Calculated properties

With rev-vdW-DF2, we obtain for a parallel bilayer of CdI2 midway between AbC AbC and AbC BcA stacking (stacking listed bottom to top, anions in uppercase) (remark: not checked against measurements; sensitive to the choice of valence shells) an E_rel (reference: AbC AbC stacking) of 18.96 meV per unit cell and a distance from the top atomic plane of the lower layer to the bottom atomic plane of the upper layer of 3.563 Å.

Calculations on a bilayer of PtSSe (Se-Pt-S from the bottom) on HfS2 with its upper layer shifted 5/6 of the cell's long diagonal from AbC CaB stacking (sites lettered from the bottom, anions in capitals, strained to a common lattice, AbC AbC is at 1/3) with r2SCAN+rVV10 (remark: not checked against measurements) yield an E_rel (reference: AbC AbC stacking) of 49.66 meV per unit cell, a distance from the top atomic plane of the lower layer to the bottom atomic plane of the upper layer of 3.465 Å and an electrostatic potential of the top vacuum region relative to the bottom one of -666.9 mV.